Compound	Space group	System	Theory	Surface energy [J/m²]
ordered Ga0.5Al0.5P(100) surface	Pmn21	3.8 Å film	DFT (PBEsol)	0.73